Computed values

Li2TaNbO6 (Pmm2)
functional: MACE-MPA-0 (machine-learned potential)
B0: 101 GPa

CaCO3 (R3m)
functional: HSE06 hybrid DFT
theoretical direct gap Eg,dir: 6.412 eV

ordered SrZr0.5Ti0.5O3 (Amm2)
functional: rigid-ion Morse (force field)
remark: doubtful
atomic volume: 13.3 Å³ per atom

Cs2ZnSeSO6 (R-3m), -0.5% (0001) biaxial strain
functional: MACE-MPA-0 (machine-learned potential)
atomic volume: 18.2 Å³ per atom

ordered NiGe0.5Si0.5 (Pmm2)
functional: DFT (PBEsol)
electronic density of states near the Fermi level (within about 0.2 eV): 0.473 states/eV per atom
mean magnitude of the group velocity on the Fermi surface: 5.281 10⁵ m/s

YScN2 (P4/mmm)
functional: HSE06 hybrid DFT
theoretical direct gap Eg,dir: 1.012 eV

FeCl3 (P6_3/mcm)
functional: DFT-LDA
net magnetization: 0.25 μB/atom

Co3Ni4Cu3 (P3m1)
functional: r2SCAN meta-GGA
electronic density of states near the Fermi level (within about 0.2 eV): 0.735 states/eV per atom
spin polarization near the Fermi level: -58.97 %
max. atomic spin moment ms: 2.003 μB